{"formula": "orthorhombic La-Lu-Sn compound La2LuSn2", "sg": "Immm", "xc": "r²SCAN", "mass per unit volume [g cm⁻³]": 7.217, "mean NN distance [angstrom]": 3.169, "a-axis length [angstrom]": 4.729, "b lattice parameter [angstrom]": 6.740, "c lattice constant [angstrom]": 9.965, "avg. NN distance at the Lu site (4 neighbors) [angstrom]": 3.023}